Simulation summary

Q: What does DFT-r2SCAN give for an O atom (bonded to 1 In and 2 Ga; 3.69 Å from the defect) at an O vacancy holding one H (charge +1; as H on metal; the missing O was bonded to 3 Ga; nearest metals Ga at 1.8 Å, Ga at 2.2 Å, Ga at 2.3 Å, Ga at 2.8 Å and Ga at 3.4 Å) in non-crystalline In-Ga oxide of metal composition In:Ga = 1:5 (remark: not checked against measurements; a learned potential made the glass; without the cell's charged background, about 0.2 eV higher per unit of positive charge; with the core hole its sign may differ)?
A: The initial-state O 1s binding energy relative to the average for oxygen in the defect-free film is -0.32 eV and the initial-state O 1s core-level binding energy shift relative to the same atom in the defect-free structure is 0.03 eV.

Task: estimate the r2SCAN ΔSCF on r2SCAN+rVV10 geometries result for an S atom (in ClOS; bonded to O and Cl) of reacted SOCl2 (split into ClOS (on Si) and Cl (on Si)) on dimerized Si(100) (2×1) with a monolayer of H, one on each dimer atom (coverage = 0.85/nm2) (remark: not checked against measurements; other products may be lower; less sure, as electrons probably drifted into a level that the hole pulls down).
Answer: ΔBE(S 2p3/2) vs. S bonded to O and 2 Cl in SOCl2(g) -5.06 eV and final-state (screening) part of the S 2p3/2 shift (relative to S bonded to O and 2 Cl in gaseous SOCl2) -2.15 eV

Q: What does ωB97X-D3(BJ) give for gaseous CHClI⁻ (singlet, anion of: chloroiodomethyl radical)?
A: The q_Hirshfeld(C) is -0.35 e, the q_Hirshfeld(H) is -0.01 e, the q_Hirshfeld(Cl) is -0.27 e and the q_Hirshfeld(I) is -0.36 e.

Q: What does B3LYP-D4/C-PCM give for the second transition state in the aqueous cleavage of the Si-O bond of Si(OH)2F-OSiH3 (a cluster model of SiO2) by NH2OH (by its O) (3 further explicit waters, etchant at 1 mol/L, associative path; at this point: H transfer)?
A: The Si–O(leaving group) distance is 1.821 angstrom and the magnitude of the imaginary frequency ν‡ is 527 1/cm.

Task: estimate the ωB97M-V/SMD//B3LYP-D4 result for Si–N bond cleavage in Si(OH)3-NH2 (silicon nitride cluster model) via acid hydrolysis with aqueous H3O⁺ (no further explicit waters, etchant at 1 mol/L, associative path) (remark: this method missed its lab check; with so few waters the separated reactants lie too high, so the etchant seems too reactive).
Answer: G_rel of the reactant complex (RC) at 25 °C, with the infinitely separated reactants set to zero -65.3 kJ mol⁻¹, free energy of the Si–O bond-forming transition state TS1 relative to the isolated reactants at 25 °C -62.7 kJ mol⁻¹, free energy ΔG of the reaction intermediate referenced to infinitely separated reactants (adduct, 25 °C) -64.2 kJ mol⁻¹, ΔG‡ of the second TS (Si–N scission with H transfer, 25 °C) measured from the separated reactants 4.0 kJ mol⁻¹ and ΔG of the product complex vs. separated reactants (25 °C) -133.8 kJ mol⁻¹

Task: estimate the HSE06 + transition-state theory with r2SCAN prefactors result for interstitial hydrogen in amorphous indium zinc oxide (In:Zn = 1:3) (model 5 (153 atoms/cell)) (remark: a learned potential made the glass; the activation energy is too high, to judge by measurements; the highest saddle's energy is only estimated).
Answer: Arrhenius activation energy of the defect diffusivity (q = +1, 100–400 °C) 1.33 eV and log10 of the frequency factor D_0 for diffusion in cm²/s, charge +1, 100–400 °C -1.6

Task: estimate the r2SCAN with semicore states result for an O atom (bonded to 2 In, 1 Ga and 1 Zn at 1.97 to 2.23 Å) in a-In–Ga–Zn–O with cation ratio In:Ga:Zn = 4:2:3 (melt-quench model no. 2, without defects) (remark: such values missed their lab check; a learned potential made the glass).
Answer: electric quadrupole coupling constant C_Q of the O-17 nucleus -3.35 MHz

Task: estimate the DFT-HSE06 result for substitutional Ag on the Ti site in rutile TiO2 (P4_2/mnm) (total magnetic moment 0 μB for q = -1 and 1 μB for q = -2, metastable configuration at q = -2) (remark: the spin is unsure; a lower electronic state was found; depends on the cell's size; such values missed their lab check).
Answer: FWHM at 0 K of the luminescence from electron capture by a centre of charge -1 0.54 eV

Task: estimate the HSE06 on r2SCAN geometries result for an O atom (bonded to 2 In, 1 Ga and 1 Zn; 2.99 Å from the defect) at an O vacancy holding two H (charge +2; as one H on metal and a hydroxyl; the missing O was bonded to 3 In and 1 Zn; nearest metals Zn at 1.7 Å, In at 2.2 Å, In at 2.3 Å, In at 2.5 Å and Zn at 3.0 Å) in amorphous InGaZnO4 (remark: such values missed their lab check; a learned potential made the glass).
Answer: electric quadrupole coupling constant C_Q of the O-17 nucleus 3.09 MHz

Task: estimate the scalar-relativistic LDA result for a free pair of neutral sodium and mercury atoms (pair energy minus the sum of the isolated-atom energies, lowest state found) (remark: not checked against measurements).
Answer: interaction energy at a separation of 0.25 Å 8381.1 eV, interaction energy at a separation of 0.3 Å 5375.0 eV, interaction energy at a separation of 0.35 Å 3622.6 eV, interaction energy at a separation of 0.4 Å 2537.1 eV, interaction energy at a separation of 0.45 Å 1820.5 eV and interaction energy at a separation of 0.5 Å 1327.2 eV

Task: estimate the r2SCAN-D4/SMD//B3LYP-D4 result for the reaction in water with HCl and Sn(OH)3(OGa(OH)2(H2O)) as reactants and Ga(OH)3(H2O) and SnCl(OH)3 as products (1 molar in pure water, molecules treated as undissociated, explicit solvent omitted) (remark: checked against only a few measurements).
Answer: Gibbs free energy of reaction at 25 °C -53.5 kJ mol⁻¹

Q: What does PBE0-D3(BJ) give for the gas-phase reaction Zr(NEt2)(OMe)3 → Zr(OMe)3 + NEt2 (remark: not checked against measurements)?
A: The bond dissociation enthalpy at 298 K is 337.9 kJ mol⁻¹ and the ΔS_rxn at 298 K and 1 bar is 195 J/(mol K).

Task: estimate the PBE0-D3(BJ)//ωB97X-D3(BJ) result for the gas-phase dissociative ionization e⁻ + La(vinyl)Cl2 → LaCl2 + C2H3⁺ + 2 e⁻ (remark: not checked against measurements).
Answer: reaction threshold energy from thermochemistry at 0 K 12.02 eV

Task: estimate the DFT-HSE06 result for substitutional Cu on the Ga site in GaN (charge +1, spin 3/2, about C3v symmetry, nucleus: Ga with 4 N at 1.93 to 1.98 Å, 3.2 Å from the atom with the most spin, mean of 3 alike).
Answer: e²qQ/h for ⁶⁹Ga 13.1 MHz, η 0.00, Voronoi atomic spin population ρ 0.001 electrons, PAW-sphere s spin population of the atom -0.003 electrons, integrated p spin density inside the atomic PAW sphere -0.001 electrons and d-projected spin magnetization within the atom's PAW sphere 0.007 electrons

Q: What does DFT-r2SCAN give for substitutional hydrogen on an oxygen site, H_O, in amorphous indium gallium zinc oxide (In:Ga:Zn = 5:1:6) (q = +1, H–Ga = 1.62 Å, H–In = 2.26 Å, nearest O at 2.62 Å from H) (remark: a learned potential made the glass; this method's wavenumbers just missed their lab check)?
A: The maximum harmonic vibrational wavenumber of H is 1667 1/cm and the Bader charge of H is -0.47 e.

Q: What does r2SCAN+rVV10//rev-vdW-DF2 give for Zn(C2H5)F adsorbed on Mo(110) (remark: the same calculation in rev-vdW-DF2 missed its lab check on binding energies; some starts fell apart, so it may be short-lived)?
A: The harmonic-oscillator adsorption free energy at 10 Pa, 200 °C is -0.94 eV, the harmonic-oscillator adsorption free energy at 10 Pa, 300 °C is -0.67 eV and the harmonic-oscillator adsorption free energy at 10 Pa, 400 °C is -0.41 eV.